## MgCoZn11 (space group No. 2), neutral missing Zn atom (v_{Zn}) (next to 1 Co, 1 Mg and 12 Zn), 26-atom supercell
r²SCAN results
remark: doubtful: a label or description may not fit the structure that was computed
mean outward NN displacement Δr around the defect: -0.145 Å

## Zr2AuGe2 (100) (space group No. 127), 6.8 Å slab
r2SCAN+SOC results
workfunction: 3.43 eV

## BaScSn (space group No. 129)
HSE results
remark: doubtful: it includes the strain energy of another functional's geometry
formation energy: -0.65 eV atom⁻¹

## Ba2CaPbTi4O12 (space group No. 42)
MACE-MPA-0+D3(BJ) (machine-learned potential) results
formation energy: -3.12 eV atom⁻¹

## Sr3InO (space group No. 221)
HSE results
DOS within ~0.4 eV of EF: 0.535 states/eV per atom

## Zr3Ir2RhAl3 (space group P31m), neutral Al vacancy, 27-atom cell
r²SCAN results
mean outward NN displacement Δr around the defect: 0.008 Å
largest host-atom relaxation distance: 0.208 Å

## Ir4Rh5 (100) (space group No. 139), 8.1 Å slab
r²SCAN results
mean NN distance: 2.588 Å
film thickness (nucleus to nucleus): 6.510 Å
minimum atomic pair distance r_min: 2.544 Å

## Th5Pb4 (space group P63/mcm), Sn substituting for Pb (8-fold site), 1 in 16
r²SCAN results
DOS within ~0.4 eV of EF: 0.777 states/eV per atom

## Mn2ReCdGe2 (space group No. 66)
r2SCAN+rVV10 results
formation energy: 0.09 eV atom⁻¹

## CoPS (space group No. 31), neutral Co-on-S antisite defect (Co_{S}), 24-atom supercell
r²SCAN results
mean outward NN displacement Δr around the defect: 0.057 Å
largest host-atom relaxation distance: 0.074 Å

## Ti5Ga2C3 (space group R-3m), Si substituting for Ga, 1 in 8
LDA results
DOS within ~0.4 eV of EF: 0.332 states/eV per atom

## Cd2Hg2STe3 (010) (space group No. 8), 9.0 Å slab
HSE results
calculated minimum vertical band gap: 1.698 eV

## ZrTi6Ge4 (space group R-3m), (0001) surface, 14.0 Å film
WC results
DOS within ~0.2 eV of EF: 1.146 states/eV per atom

## Ru4Ir4Co (space group I4/mmm)
PET-OMat-S (machine-learned potential) results
B0: 297 GPa

## ordered Na0.5Li0.5O (space group No. 194)
r2SCAN+D4 results
formation energy: -1.42 eV atom⁻¹

## SrY3Pd4 (space group No. 8)
r²SCAN results
density ρ: 6.917 g/cm3
mean NN distance: 2.907 Å
a: 7.735 Å
b-axis length: 8.974 Å
c lattice constant: 5.733 Å
angle β between the conventional lattice vectors a and c: 109.8 deg

## Sc2ZnAl3 (space group Pmm2), neutral Zn vacancy, 36-atom cell, from the pure elements
GGA-PBEsol results
ΔEf: 1.72 eV

## Sc2Ir3Rh3B4 (space group No. 10)
r²SCAN results
a: 5.360 Å
b-axis length: 3.046 Å
c lattice constant: 9.342 Å

## HfZrPtS6 (space group P3m1), neutral S vacancy (site 1 of 6), 36-atom cell
r2SCAN+D3(BJ) results
remark: doubtful: the moment doesn't fit the electron count, so bands are partly filled on this k-mesh
net μ_spin per cell: 1.129 μ_B
largest atomic spin magnetic moment: 0.110 μ_B

## Ba2SrIn2As4 (space group C2/m)
r²SCAN results
polycrystalline transverse sound velocity: 1.982 km/s
Debye temperature from elastic constants: 210.5 K

## ordered In0.125Al0.875As (space group No. 160), Zn on the Al site (Zn_{Al}) (site 2 of 7), 1 in every 21 substituted
LDA results
calculated max. energy gap near EF: 0.948 eV
calculated highest occupied to lowest unoccupied eigenvalue gap: 0.000 eV

## D019 MoIr3, Sb on the Mo site (Sb_{Mo}), 1 in every 6 substituted
r²SCAN results
a: 5.518 Å
c lattice constant: 4.416 Å
average bond length at the dopant site (12 nearest neighbors): 2.787 Å
relative change in mean atomic volume: 1.247 %

## Hf6In2N (10-10) (space group No. 164), 10.8 Å slab
HISS results
remark: doubtful: it includes the strain energy of another functional's geometry
surface formation energy: 1.68 J/m²

## Ba2Ga3Si (space group No. 187), neutral interstitial Ba (Ba_{i}), 24-atom supercell
HSE results
DOS within ~0.4 eV of EF: 0.373 states/eV per atom

## Zn8S5SeTe2 (space group P3m1)
DSH results
calculated max. energy gap near EF: 1.547 eV
calculated highest occupied to lowest unoccupied eigenvalue gap: 1.547 eV

## TiAl2 (100) (space group No. 59), 6.2 Å slab
r²SCAN results
workfunction: 3.69 eV

## TaNbMoWSe8 (space group No. 6)
rev-vdW-DF2 results
calculated E_gap: 0.00 eV

## AuAgF6 (space group No. 149), Pd on the Ag site (Pd_{Ag}), 1 in every 6 substituted
r²SCAN results
energy of substitution: 0.15 eV

## FePtCu2 (100) (space group No. 119), 3.7 Å slab
EAM (force field) results
surface formation energy: 2.20 J/m²

## RuCo2Ni2 (100) (space group No. 12), 7.2 Å slab
HSE results
DOS within ~0.2 eV of EF: 0.289 states/eV per atom
spin polarisation of the electronic states near the Fermi level: -5.36 %
largest atomic spin magnetic moment: 2.198 μ_B

## RbFeS2O8 (space group No. 147), neutral interstitial Fe (Fe_{i}), 36-atom supercell
r²SCAN results
remark: not the ground state
net μ_spin per cell: 17 μ_B

## Sr2PdTeO6 (space group No. 12)
r2SCAN+D3(BJ) results
low-frequency dielectric constant: 11.3